Calculated properties

Calculations on Mg3Te2Se (Immm) with DFT (LDA) yield a ΔHf of -0.92 eV per atom.

With DFT (r2SCAN), we obtain for Ag4CaAs2 (R-3m) a density of 7.415 g/cc, a mean nearest-neighbour (NN) spacing of 2.745 Å, a unit-cell parameter a of 4.543 Å, a cell length c of 23.35 Å and a mean As-site bond distance (CN = 10) of 2.947 Å.

Calculations on Sr3Bi2 (P-3m1) with DFT-PBEsol yield a ΔHf of -0.91 eV per atom.

Calculations on Pd3ZnO6 (Cmmm) with DFT-PBEsol yield a ΔHf of -0.72 eV per atom.

With r2SCAN+D3(BJ), we obtain for PtSSe (C2/m) a minimum optical phonon frequency ω_min at the Γ point (imaginary modes negative) of 100.8 cm-1.

With DFT (r2SCAN), we obtain for rutile-type IrO2 (+1.12% shear deformation between [100] and [001]) a mean nearest-neighbour (NN) spacing of 1.959 Å, a shortest O–X distance (X in the first shell) of 1.959 Å and a longest center-to-vertex distance in the O coordination polyhedron of 1.996 Å.

Calculations on KTlPbI4 (Cm) with DFT-PBEsol (remark: doubtful) yield a mh* (harmonic average over directions) of 0.613 mₑ.

With DFT-PBEsol, we obtain for Zr2MoPt (Fm-3m) a density of electronic states g(E) within roughly 0.2 eV on either side of the Fermi level of 0.435 states/eV per atom, a mean Fermi velocity ⟨vF⟩ of 4.398 10⁵ m/s, a Hill-averaged shear modulus GH of 75.98 GPa, an aggregate Young's modulus Y (VRH) of 200.2 GPa, an elastic modulus C11 of 290.8 GPa and an elastic modulus C12 of 128.3 GPa.